Computed values

GGA-PBEsol gives tetragonal titanium orthosilicate (TiSiO<sub>4</sub>) (space group I-4, No. 82) (biaxial ε<sub>∥</sub> = +2%, (001) plane) (remark: without LO-TO splitting) a highest Γ-point phonon frequency of 1055 cm^-1.
GGA-PBEsol gives rhombohedral Cd<sub>4</sub>Mg<sub>3</sub>Se<sub>2</sub>Te<sub>5</sub> (space group R3m, No. 160) (constrained to the Hg<sub>4</sub>Mg<sub>3</sub>Se<sub>2</sub>Te<sub>5</sub> lattice) (remark: without LO-TO splitting) a highest Γ-point phonon frequency of 295 cm^-1.
GGA-PBEsol gives trigonal NaCaLaCl<sub>6</sub> (space group P3, No. 143) (remark: without LO-TO splitting) a highest Γ-point phonon frequency of 237 cm^-1.
MACE-MPA-0 (machine-learned potential) gives tetragonal BaPdN (space group P4<sub>2</sub>/mmc, No. 131) (remark: without LO-TO splitting) a highest Γ-point phonon frequency of 539 cm^-1.
HISS gives cubic Ca<sub>4</sub>Pt (space group Pm-3m, No. 221) (remark: without LO-TO splitting) a highest Γ-point phonon frequency of 206 cm^-1.
BLYP predicts that CuPtAgAl (space group F-43m) (remark: without LO-TO splitting) has a highest Γ-point phonon frequency of 204 cm^-1.
SevenNet-l3i5+D3(BJ) (machine-learned potential) predicts that Ba3Al3Ge2SbO14 (space group P321) (remark: without LO-TO splitting) has a highest Γ-point phonon frequency of 830 cm^-1.
SevenNet-l3i5 (machine-learned potential) gives hexagonal Zn<sub>4</sub>Pd<sub>2</sub>GaAl (space group P-6m2, No. 187) (remark: without LO-TO splitting) a highest Γ-point phonon frequency of 322 cm^-1.
HSE gives chalcopyrite magnesium silicon arsenide (biaxial ε<sub>∥</sub> = +3%, (001) plane) (remark: without LO-TO splitting) a highest Γ-point phonon frequency of 400 cm^-1.
MACE-MPA-0 (machine-learned potential) gives La4AuGa (space group P4/mmm) (remark: without LO-TO splitting) a highest Γ-point phonon frequency of 117 cm^-1.
LDA gives trigonal BaCa<sub>2</sub>Bi<sub>2</sub> (space group P-3m1, No. 164) (remark: without LO-TO splitting) a highest Γ-point phonon frequency of 176 cm^-1.
HSE gives trigonal Ti<sub>6</sub>N (space group P-31m, No. 162) (biaxial ε<sub>∥</sub> = +1%, (0001) plane) (remark: without LO-TO splitting) a highest Γ-point phonon frequency of 551 cm^-1.
GGA-PBEsol gives wurtzite BeS (space group P63mc) (remark: without LO-TO splitting) a highest Γ-point phonon frequency of 610 cm^-1.
HSE predicts that tetragonal CoRh<sub>2</sub>Pt (space group I-4m2, No. 119) (remark: doubtful: the result may have an error that comes from the set-up or the analysis; without LO-TO splitting) has a highest Γ-point phonon frequency of 241 cm^-1.
SevenNet-l3i5+D3(BJ) (machine-learned potential) gives K2Na2GeO4 (space group C2/m) (remark: without LO-TO splitting) a highest Γ-point phonon frequency of 525 cm^-1.
r2SCAN+D3(BJ) predicts that orthorhombic CN<sub>6</sub>O (space group Pnma, No. 62) (at a pressure of 4 GPa) (remark: without LO-TO splitting) has a highest Γ-point phonon frequency of 2304 cm^-1.